Calculations on Y2Ir5P2 (space group P4/mmm) with DFT-r2SCAN yield a Fermi-level DOS including spin-orbit effects of 0.31 per eV per atom and a cohesive energy including spin-orbit coupling of 6.15 eV/atom.

Calculations on C₂₅H₃₄O₃ (space group P1) with DFT-HSE06 yield a calculated electronic band gap of 4.11 eV.